First-principles data

Compound  Space group  System  Functional  Remark  Result
SnGe5 (tin germanide)  Imm2, No. 44  (010) surface plane, H-capped slab of thickness 12.4 Å  PBE+D3(BJ)  -  electron affinity (EA) 3.91 eV
MoPt2-type Pt2V  Immm, No. 71  -  r2SCAN+rVV10  -  density of states within about 0.2 eV of the Fermi energy 0.664 states/eV per atom; mean magnitude of the group velocity on the Fermi surface 4.821 10⁵ m/s
TaWN2  P-6m2  neutral W vacancy, 36-atom cell  PW91  -  density of states within about 0.4 eV of the Fermi energy 0.189 states/eV per atom
HfZrO4  Pc  -  RPBE  doubtful: it includes the strain energy of another functional's geometry  formation enthalpy -3.23 eV atom⁻¹